First-principles data

DFT-r2SCAN predicts that GeO2 [I-42d] has a B0 of 28 GPa. In experiments on GeO2 (rutile type, P42/mnm), the bulk modulus is 250 GPa.
DFT-r2SCAN predicts that BiAuPd5 [P4/mmm] has a number of 4d electrons per palladium atom in filled states of 9.4, an EF-referenced center of mass of the occupied Pd 4d partial DOS of -2.42 eV, a number of 5d electrons per gold atom in filled states of 9.7, an EF-referenced center of mass of the occupied Au 5d partial DOS of -4.01 eV, a number of 6s electrons per bismuth atom in filled states of 1.7 and an EF-referenced center of mass of the occupied Bi 6s partial DOS of -11.50 eV.
DFT-r2SCAN gives Zn2Pd2Sr3P4 [P-3m1] a minimum Pd–P interatomic distance of 2.38 Å, a minimum Zn–P interatomic distance of 2.47 Å, a minimum Sr–P interatomic distance of 3.08 Å and a minimum Sr–Pd interatomic distance of 3.26 Å.
DFT-r2SCAN predicts that Ga5Y3SiO14 [P3] has a mean Bader basin volume V_Bader of Y of 13.0 Å3, a mean Bader basin volume V_Bader of Ga of 7.8 Å3, a mean Bader basin volume V_Bader of Si of 2.9 Å3 and a mean Bader basin volume V_Bader of O of 13.8 Å3.
r2SCAN+SOC gives Cr2BaAsO10 [P-1] a spin-orbit-induced spin splitting in the valence band of 0.00 meV, a valence-band spin-splitting strength αv of 0.00 eV Å, a spin splitting of the conduction band of 0.00 meV and a coefficient α of the linear-in-k spin splitting in the conduction band of 0.00 eV Å.
r2SCAN+rVV10 gives Cs2NaGdAt6 [Fm-3m] a minimum Gd–At interatomic distance of 3.10 Å, a minimum Na–At interatomic distance of 3.13 Å and a minimum Cs–At interatomic distance of 4.41 Å.
DFT-r2SCAN gives La4ZnSn8 [Pmm2] an elastic constant C44 of 36.8 GPa, an elastic constant C55 of 40.0 GPa and an elastic constant C66 of 48.1 GPa.
DFT-r2SCAN predicts that SnIrLa2 [Cmcm] has a bulk resistivity times mean free path along the axis where the product is largest of 47.2 ×10⁻¹⁶ Ω m².
r2SCAN+rVV10 predicts that PaPbLi2Cl8 [P-1] has an electron band mass of 44.00 m_0.
r2SCAN+rVV10 shifted to the HSE06 gap predicts that C14H34B18CoOS4 [P1] has a computed offset of the absorption onset above the band gap of 1.93 eV, a threshold energy for direct absorption of 10 per micrometer of 2.79 eV, a coefficient of direct absorption for 589 nm light of 0.00 per μm and a photovoltaic efficiency limit of a 0.5 μm film from direct optical transitions of 1.7 %.
DFT-r2SCAN gives RhNi6W [I4/mmm] a N(EF) with SOC of 1.02 per eV per atom and a cohesive energy with SOC of 5.03 eV per atom.
DFT-HSE06 predicts that K2B12H12 [Fm-3] has a computed minimum direct band gap of 6.90 eV and a computed electronic band gap Eg with SOC included of 6.82 eV.